DFT results

Task: estimate the r2SCAN meta-GGA result for MnHf2S4 in Fd-3m.
Answer: mean voltage with Li down to 0.05 V 0.92 V, capacity for Li down to 0.05 V 397 mAh/g and change of volume with Li down to 0.05 V 67 %

Task: estimate the r2SCAN+rVV10 result for Sc4Zr5S9 in P-6m2.
Answer: mean voltage with Li down to 0.05 V 0.25 V, capacity for Li down to 0.05 V 522 mAh/g and change of volume with Li down to 0.05 V 96 %

Task: estimate the r2SCAN+rVV10 result for Sc7Zr3S12 in P-3.
Answer: mean voltage with Li down to 0.05 V 0.30 V, capacity for Li down to 0.05 V 661 mAh/g and change of volume with Li down to 0.05 V 86 %

Task: estimate the r2SCAN meta-GGA result for YCuS2 in P2_1/c.
Answer: mean voltage with Li down to 0.05 V 0.78 V, capacity for Li down to 0.05 V 495 mAh/g and change of volume with Li down to 0.05 V 81 %